Computed values

- O dangling bond with one Si backbond close to the interface of SiO₂ on Si(110), 5.7 Å into the amorphous SiO2 from interface 1, total charge 0, reaction: O-H → bare O + H on a nearby anion: HISS + transition-state theory with a kT/h prefactor (remark: one path at one site in one model; not checked against measurements) log10 k_f (k_f in s⁻¹, ZPE-corrected) at 125 °C -20.4, log10 k_f (k_f in s⁻¹, ZPE-corrected) at 400 °C -6.5
- a C dangling bond (backed by three Si) near the interface of SiO2 on the polar faces of 4H-SiC (model 4), 0.7 Å into the 4H-SiC from interface 2, the C face, (000-1), of 4H-SiC against SiO2, total charge 0, reaction: C• + H2 → C-H + H: HSE06 + transition-state theory with a kT/h prefactor (remark: one path at one site in one model; this method missed its lab check) log10 k_f (k_f in s⁻¹, ZPE-corrected) at 125 °C 9.1, log10 k_f (k_f in s⁻¹, ZPE-corrected) at 400 °C 10.9, log10 of the ZPE-corrected reverse rate constant in s⁻¹ at 125 °C 9.5, log10 of the ZPE-corrected reverse rate constant in s⁻¹ at 400 °C 11.1
- Si3≡Si• dangling bond near the HfSiO₄/Si(001) interface, 0.6 Å into the Si from interface 1, the upper (001) face of Si against HfSiO4, total charge 0, reaction: Si-H + H′2 → Si-H′ + HH′: HSE06 + transition-state theory with a kT/h prefactor (remark: one path at one site in one model; this method missed its lab check) log10 k_f (k_f in s⁻¹, ZPE-corrected) at 125 °C -7.6, log10 k_f (k_f in s⁻¹, ZPE-corrected) at 400 °C 1.0, log10 of the ZPE-corrected reverse rate constant in s⁻¹ at 125 °C -7.6, log10 of the ZPE-corrected reverse rate constant in s⁻¹ at 400 °C 1.0
- a Ga dangling bond (backed by two As and one O) near the interface of Al2O3 on cation-terminated In0.5Ga0.5As(001), 0.5 Å into the In0.5Ga0.5As from interface 2, the lower cation-terminated (001) face of In0.5Ga0.5As against Al2O3, total charge 0, reaction: Ga-H + NH3 → Ga-NH2 + H2: HISS + transition-state theory with a kT/h prefactor (remark: one path at one site in one model; not checked against measurements) log10 k_f (k_f in s⁻¹, ZPE-corrected) at 125 °C -6.5, log10 k_f (k_f in s⁻¹, ZPE-corrected) at 400 °C 1.7, log10 of the ZPE-corrected reverse rate constant in s⁻¹ at 125 °C -3.9, log10 of the ZPE-corrected reverse rate constant in s⁻¹ at 400 °C 3.2
- near-interface Ge dangling-bond defect backed by one Ge and two Si at SiO₂ on relaxed Si₀.₂₅Ge₀.₇₅(001), 0.9 Å into the Si0.25Ge0.75 from interface 1, total charge -1, reaction: Ge-H + H in a bond of the channel → bare Ge + H2: HISS + transition-state theory with a kT/h prefactor (remark: one path at one site in one model; the bonds that change differ from those named; the same calculation in HSE06 missed its lab check) log10 k_f (k_f in s⁻¹, ZPE-corrected) at 125 °C 6.3, log10 k_f (k_f in s⁻¹, ZPE-corrected) at 400 °C 9.2, log10 of the ZPE-corrected reverse rate constant in s⁻¹ at 125 °C 1.1, log10 of the ZPE-corrected reverse rate constant in s⁻¹ at 400 °C 6.2
- SiO₂ on strained Si₀.₇₅Ge₀.₂₅(001), lattice-matched in-plane to Si, Si dangling bond (backed by two Si and one Ge, a model of the Pb1 centre) near the interface, 1.0 Å into the Si0.75Ge0.25 from interface 1, total charge 0, reaction: Si-F + H2O → Si-OH + HF: RPBE + transition-state theory with a kT/h prefactor (remark: one path at one site in one model; a higher saddle may be missing; not checked against measurements) log10 k_f (k_f in s⁻¹, ZPE-corrected) at 125 °C -5.4, log10 k_f (k_f in s⁻¹, ZPE-corrected) at 400 °C 2.3, log10 of the ZPE-corrected reverse rate constant in s⁻¹ at 125 °C -1.6, log10 of the ZPE-corrected reverse rate constant in s⁻¹ at 400 °C 4.5
- gallium dangling bond back-bonded to three nitrogen atoms near the interface of SiO₂ on polar GaN faces, 0.7 Å into the GaN from interface 1, the Ga face, (0001), of GaN against SiO2, total charge 0, reaction: among the atoms of Ga-H + H′2, a step that breaks Ga-O, Ga-H and H-H and forms Ga-H and H-H: r2SCAN + transition-state theory with a kT/h prefactor (remark: one path at one site in one model; a more direct path may be much lower; not checked against measurements) log10 k_f (k_f in s⁻¹, ZPE-corrected) at 125 °C 2.1, log10 k_f (k_f in s⁻¹, ZPE-corrected) at 400 °C 6.7
- near-interface Ge dangling-bond defect backed by one Ge and two Si at SiO₂ on relaxed Si₀.₅Ge₀.₅(001), 0.9 Å into the Si0.5Ge0.5 from interface 1, total charge -1, reaction: Ge-H + H in a bond of the channel → bare Ge + H2: HSE06 + transition-state theory with a kT/h prefactor (remark: one path at one site in one model; the bonds that change differ from those named; this method missed its lab check) log10 k_f (k_f in s⁻¹, ZPE-corrected) at 125 °C 7.9, log10 k_f (k_f in s⁻¹, ZPE-corrected) at 400 °C 10.2, log10 of the ZPE-corrected reverse rate constant in s⁻¹ at 125 °C 9.5, log10 of the ZPE-corrected reverse rate constant in s⁻¹ at 400 °C 11.1